Simulation summary

crystal & symmetry & system & method & remark & result \\
\hline
gaseous WI6 & - & name: tungsten hexaiodide & B2GP-PLYP-D3(BJ)//ωB97X-D3(BJ) & not checked against measurements; the neutral has a lower form; this method's vertical and adiabatic electronic energies are in an impossible order, so at least one is poor & adiabatic EA 3.78 eV \\
H-covered InN(0001)-2×2 with N adatoms & - & reaction SiH4(g) + H* → SiH3* + H2(g) (exchange with a surface group; the molecule's Si atom gives one of its own H atoms to the leaving group, and takes the surface's) at a surface N adatom, 1.30 nm² cell & r2SCAN+rVV10 & not checked against measurements & E_ads of the unreacted molecule (negative = bound) -0.33 eV; reaction energy after desorption of the gaseous product, relative to the separated reactants -0.40 eV; energy of reaction from isolated reactants to adsorbed products, before any product desorbs -0.46 eV; E_des (product) 0.07 eV \\
bare Au(111) & - & ordered monolayer of the amine C8H19N (R-NH2 → RNH2*, R = octyl), 5.49 molecules per nm², 2 per cell & rev-vdW-DF2 & without the herringbone reconstruction; not every molecule is bonded to the surface & number of gauche dihedrals in the tail chains 0 per cell; average number of bonds to the surface 0.5 per molecule; adsorbate nitrogen to surface gold bond length 2.37 Å \\
amorphous Ta2O5 surface with OH at an areal density of 4.7 nm⁻² & - & C atom (in C4H10Al; bonded to 3 H and C; C-C 1.54 Å) of the adsorbed product of the step O-H* + AlEt3 → O-AlEt2* + C2H6, coverage 0.79 per nm² & r2SCAN ΔSCF on r2SCAN+rVV10 geometries & its lab check passed, but had no case like this; one small patch, and a learned potential made the glass; the surface is metastable, as it has a lower form; the product may have lower forms & C 1s binding energy (referenced to the vacuum level of the adsorbate-free surface, calibrated to one measured line) 288.70 eV \\
wurtzite GaN & P63mc & Al on Ga's site next to a vacancy of Ga, charge -1, C1 symmetry, local vibrational mode: the 3rd highest of 5, in a phonon gap & DFT-r2SCAN & its lab check passed, but had no case like this & harmonic wavenumber ν̃ 400 cm^-1; ω_harm (¹⁴N → ¹⁵N at a nearby N site) 397 cm^-1 \\
Mn at the Σ13(510)[001] symmetric tilt GB in bcc Mo & - & 1.32 solute atoms per nm² & DFT-r2SCAN & this method missed its lab check & min. E_seg, E(most stable segregation site) − E(most stable site in bulk Mo) -0.41 eV \\
dissociation of adsorbed Al(CH3)2ClF into adsorbed Al(CH3)2Cl and F on the Al/Ru-terminated RuAl(110) surface & - & - & harmonic transition-state theory on optB88-vdW//rev-vdW-DF2 & the same calculation in rev-vdW-DF2 missed its lab check on barriers; an adsorbate has partly split; only an estimate, as no saddle converged & log10(k_f/s⁻¹) at 200 °C 6.8; log10(k_f/s⁻¹) at 300 °C 8.0; log10(k_f/s⁻¹) at 400 °C 8.9 \\
surface reaction BBr2_ads → BBr_ads + Br_ads on single-crystal W(110) & - & - & harmonic transition-state theory on optB88-vdW//rev-vdW-DF2 & the same calculation in rev-vdW-DF2 missed its lab check on barriers & log10(k_f/s⁻¹) at 200 °C 12.2; log10(k_f/s⁻¹) at 300 °C 12.2; log10(k_f/s⁻¹) at 400 °C 12.3; log10 of the reverse reaction rate per site in s⁻¹ at unit coverages and 300 °C 2.2 \\